First-principles data

Q: What does hybrid DFT (HSE06) give for Pb3Se4Sn (#2)?
A: The calculated width of the largest electronic gap close to EF is 0.476 eV and the calculated E_LUMO − E_HOMO is 0.476 eV.

Task: estimate the DFT (LDA) result for Au substituting for Hg in CsHg2InSe4 (I222) (1 in 8) (remark: doubtful: the moment doesn't fit the electron count, so bands are partly filled on this k-mesh).
Answer: calculated width of the largest electronic gap close to EF 1.266 eV and calculated E_LUMO − E_HOMO 0.000 eV

Q: What does DFT (r2SCAN) give for neutral antisite scandium on the yttrium sublattice (ScY) in In2N4ScY (#65) (32-atom cell)?
A: The calculated width of the largest electronic gap close to EF is 0.458 eV and the calculated E_LUMO − E_HOMO is 0.458 eV.

Task: estimate the hybrid DFT (HSE06) result for a lithium dopant on a silicon site (LiSi) in β-N4Si3 (1 in 18).
Answer: calculated width of the largest electronic gap close to EF 3.865 eV, calculated E_LUMO − E_HOMO 0.000 eV, total spin magnetic moment of the cell 3 Bohr magnetons and largest atomic spin magnetic moment 0.547 Bohr magnetons
In experiments on undoped N4Si3 (amorphous), the band gap is 5.0 eV (approximate value).